compound  system  theory  remark  electron affinity χ [eV]
W3S4Se2  two-dimensional crystal, +3% uniaxial strain along a shortest lattice vector  GGA-PBEsol  doubtful  3.63
Sc2SeTe2  two-dimensional crystal  PBEsol+SOC  doubtful  4.78
ordered WSe1.5S0.5  two-dimensional crystal  optB88-vdW  doubtful  3.59
ordered W0.5Mo0.5O3  two-dimensional crystal, -1.5% biaxial strain in its plane  PBEsol+U  doubtful  7.44
cadmium iodide (CdI2)  two-dimensional crystal  revPBE+D3(BJ)  -  3.70
MoSTe  sheet, +1% uniaxial strain along a shortest lattice vector  PBEsol+D3(BJ)  doubtful  4.78
ZrSnS4  two-dimensional crystal, +1% uniaxial strain in its plane, at right angles to a shortest lattice vector  HSE06  -  6.13
GaCl3  sheet, on the lattice of ScCl3  revPBE  -  4.32
As4Se3S3  sheet  HSE06  doubtful  3.36
ordered WS1.5Se0.5  two-dimensional crystal, +1.5% uniaxial strain along a shortest lattice vector  PBE0@PBE  doubtful  2.92
CaSn3O4  two-dimensional crystal  GGA-PBE  doubtful  3.25
SnGe5S3Se3  two-dimensional crystal  HSEsol  doubtful: the k-points may have missed a band edge, or a crossing of bands  3.18
bismuth selenide (Bi2Se3)  two-dimensional crystal  GGA-PBEsol  -  5.10
TiSnS4  two-dimensional crystal  GGA-PBE  -  6.33
antimony trisulfide (Sb2S3)  two-dimensional crystal  PBE+D3(BJ)  -  5.07
CoBrCl  two-dimensional crystal, +1% biaxial strain in its plane  PW91  -  6.00
GeO  sheet  HSE06@PBE  -  2.69
Hf3SSe3Te2  two-dimensional crystal  r2SCAN+rVV10  -  4.76
Bi2InSbSe6  two-dimensional crystal  r²SCAN  doubtful  4.65
Pb2SSe  sheet, on the lattice of Sn2SSe  rev-vdW-DF2  doubtful: the k-points may have missed a band edge, or a crossing of bands  3.83
CdZn3O4  sheet  GGA-PBEsol  doubtful  4.35
AgBiPCl  two-dimensional crystal, +1% biaxial strain in its plane  GGA-PBEsol  doubtful  3.93
MnMgSSe  sheet  r²SCAN  not the ground state; doubtful  4.10
molybdenum diselenide (MoSe2)  two-dimensional crystal, +3% biaxial strain in its plane  GGA-PBEsol  -  4.23